DFT results

crystal  case  functional  remark  electric quadrupole coupling constant C_Q of the O-17 nucleus [MHz]
amorphous InGaZnO₄ (a-InGaZnO₄)  O atom (bonded to 3 In and 1 Zn at 2.08 to 2.13 Å), pristine, quenched model 6  HSE06 on r²SCAN geometries  such values missed their lab check; a learned potential made the glass  1.98